First-principles data

GaF$_3$(01$\bar{1}$2) (6-fold coordinated site), reaction Ga* + 3 F* + 2 HBr(g) → Ga vacancy + GaFBr2(g) + 2 HF(g) at a top Ga atom (originally bonded to 6 F), 2.01 nm^2 surface supercell
functional: HSE06-D3(BJ)//r2SCAN+rVV10
remark: r2SCAN+rVV10 missed its lab check on which materials etch
overall reaction energy per atom removed: 2.88 eV

solid ZrF$_4$ (C2/c), etch reaction ZrF4(s) + 2 CF3COOH(g) → ZrF2(CF3COO)2(g) + 2 HF(g)
functional: r2SCAN+rVV10
overall reaction energy per atom removed: 3.03 eV

solid SnF$_4$ (I4/mmm), etch reaction SnF4(s) + DME(g) → SnF4(DME)(g) (DME = 1,2-dimethoxyethane)
functional: r2SCAN+rVV10
overall reaction energy per atom removed: 0.43 eV

fluorinated bixbyite Y2O3(111), with 3.1 F per nm², reaction Y* + 3 F* + 3 H2(g) → Y vacancy + YH3(g) + 3 HF(g) at a top Y atom (originally bonded to 3 O and 3 F), 1.94 nm² cell
functional: r2SCAN+rVV10
remark: this method missed its lab check on which materials etch
overall reaction energy per atom removed: 16.21 eV

6-coordinate surface site on α-AlF$_3$(01$\bar{1}$2), reaction Al* + 3 F* + Sn(acac)2(g) → Al vacancy + AlF2(acac)(g) + SnF(acac)(g) at a top Al atom (originally bonded to 6 F), 1.92 nm^2 surface supercell
functional: r2SCAN+rVV10
remark: this method missed its lab check on which materials etch
overall reaction energy per atom removed: 4.34 eV

F-covered monoclinic HfO$_2$($\bar{1}$11), 18.3 F atoms/nm², reaction Hf* + 4 F* + 4 HNMe2(g) → Hf vacancy + Hf(NMe2)4(g) + 4 HF(g) at a top Hf atom (originally bonded to 6 F; already out on the surface, 6.3 Å from its lattice site), with surface reconstruction, 1.31 nm² surface cell
functional: RPBE//r2SCAN+rVV10
remark: r2SCAN+rVV10 missed its lab check on which materials etch; the surface has many rebuilt forms, and lower ones may exist; the surface is metastable, as it has a lower form
overall reaction energy per atom removed: 6.12 eV

ScF$_3$(100) at its fivefold site, reaction Sc* + 3 F* + 3 H2O(g) → Sc vacancy + Sc(OH)3(g) + 3 HF(g) at a top Sc atom (originally bonded to 5 F), 1.62 nm^2 surface supercell
functional: RPBE//r2SCAN+rVV10
remark: r2SCAN+rVV10 missed its lab check on which materials etch; includes a rearrangement of the surface; the vacancy's form may be peculiar to r2SCAN+rVV10
overall reaction energy per atom removed: 6.62 eV

(0001) facet of LaF$_3$, reaction La* + 3 F* + 2 CH3CN(g) → La vacancy + LaF3(CH3CN)2(g) at a top La atom (originally bonded to 9 F), 1.33 nm^2 surface supercell
functional: HSE06-D3(BJ)//r2SCAN+rVV10
remark: not checked against measurements
overall reaction energy per atom removed: 4.34 eV

solid MnCl$_2$ (R-3m), etch reaction MnCl2(s) + THF(g) → MnCl2(THF)(g)
functional: HSE06-D3(BJ)//r2SCAN+rVV10
remark: only r2SCAN+rVV10 has a lab check's verdict
overall reaction energy per atom removed: 1.41 eV

β-ZrF$_4$(100) plus one ZrF$_4$ formula unit, reaction Zr* + 4 F* + 2 Si(CH3)3(OCH3)(g) → ZrF2(OCH3)2(g) + 2 SiF(CH3)3(g) at the added Zr atom (originally bonded to 6 F), 1.54 nm^2 surface supercell
functional: HSE06-D3(BJ)//r2SCAN+rVV10
remark: r2SCAN+rVV10 missed its lab check on which materials etch
overall reaction energy per atom removed: 1.35 eV

solid InF$_3$ (R-3c), etch reaction InF3(s) + THF(g) → InF3(THF)(g)
functional: RPBE//r2SCAN+rVV10
remark: only r2SCAN+rVV10 has a lab check's verdict
overall reaction energy per atom removed: 1.08 eV

(110) surface of iron with one adatom, reaction Fe* + 2 HCl(g) + N2H4(g) → FeCl2(N2H4)(g) + H2(g) at the added Fe atom (originally bonded to 4 Fe), 1.44 nm^2 surface supercell
functional: RPBE//r2SCAN+rVV10
remark: not checked against measurements
overall reaction energy per atom removed: -1.14 eV

(110) facet of CuCl, reaction Cu* + Cl* + H2(g) → Cu vacancy + CuH(g) + HCl(g) at a top Cu atom (originally bonded to 3 Cl), 1.60 nm^2 surface supercell
functional: ωB97M-V//r2SCAN+rVV10
remark: r2SCAN+rVV10 missed its lab check on which materials etch; the whole slab distorted, so it may not be the real surface
overall reaction energy per atom removed: 3.80 eV

YF$_3$(010) with one added YF$_3$ unit, reaction Y* + 3 F* + 2 Hacac(g) → YF(acac)2(g) + 2 HF(g) at the added Y atom (originally bonded to 6 F), 1.66 nm^2 surface supercell
functional: ωB97M-V//r2SCAN+rVV10
remark: r2SCAN+rVV10 missed its lab check on which materials etch
overall reaction energy per atom removed: 2.06 eV

(110) facet of CuBr, reaction Cu* + Br* + HCl(g) → Cu vacancy + CuCl(g) + HBr(g) at a top Cu atom (originally bonded to 3 Br), 1.78 nm^2 surface supercell
functional: RPBE//r2SCAN+rVV10
remark: r2SCAN+rVV10 missed its lab check on which materials etch; the whole slab distorted, so it may not be the real surface
overall reaction energy per atom removed: 1.77 eV

solid PbF$_2$ (Fm-3m), etch reaction PbF2(s) + 2 HNMe2(g) → Pb(NMe2)2(g) + 2 HF(g)
functional: RPBE//r2SCAN+rVV10
remark: only r2SCAN+rVV10 has a lab check's verdict
overall reaction energy per atom removed: 3.38 eV

($\bar{1}$11) facet of HfF$_4$, reaction Hf* + 4 F* + Sn(acac)2(g) → Hf vacancy + HfF3(acac)(g) + SnF(acac)(g) at a top Hf atom (originally bonded to 6 F), 1.78 nm^2 surface supercell
functional: RPBE//r2SCAN+rVV10
remark: r2SCAN+rVV10 missed its lab check on which materials etch
overall reaction energy per atom removed: 0.64 eV